| compound | system | method | remark | lower bound on log10[r(O/W)/r(SiO2)] at 150 °C | lower bound on log10[r(O/W)/r(SiO2)] at 250 °C | lower bound on log10[r(O/W)/r(SiO2)] at 350 °C | upper limit of log10 of the uptake rate on oxygen-covered tungsten over that on SiO2 at 150 °C | upper limit of log10 of the uptake rate on oxygen-covered tungsten over that on SiO2 at 250 °C | upper limit of log10 of the uptake rate on oxygen-covered tungsten over that on SiO2 at 350 °C |
|---|---|---|---|---|---|---|---|---|---|
| W(110)(2×1)-O with O at θ = 0.5 in threefold hollows compared to a-SiO2 with 4.1 OH per nm² | initial uptake of tricarbonyl(trimethylenemethane)ruthenium with no inhibitor, under 10 Pa of precursor | transition-state theory on optB88-vdW//r2SCAN+rVV10 (no better than guessing on published processes) | r2SCAN+rVV10 missed its lab check on sticking probabilities; first steps on ideal surfaces, not a film's selectivity; one patch of a glass that a learned potential made; the limits are for a further step that takes 1 s or no time; the reference surface relaxed to a lower form; the slab has a lower form; this approach missed its lab check on selectivity; uptake on O-covered W is rough | -1.8 | -1.5 | -1.1 | 4.2 | 5.4 | 6.5 |